Cl on O's site in amorphous InGaZnO4 (at an O site originally bonded to Ga at 1.82 Å, Zn at 2.01 Å, In at 2.11 Å) was studied in HSE06 (relaxed in HSE06) (remark: a learned potential made the glass; not checked against measurements; one site in one model), where its reaction energy of filling the O vacancy (negative if favourable) (from ½Cl2, charge 0 when empty and +1 when filled, Fermi level at the conduction band minimum) equals -1.54 eV and its reaction energy of filling the O vacancy (negative if favourable) (from ½Cl2, charge +2 when empty and +1 when filled, Fermi level at the conduction band minimum) equals -2.07 eV.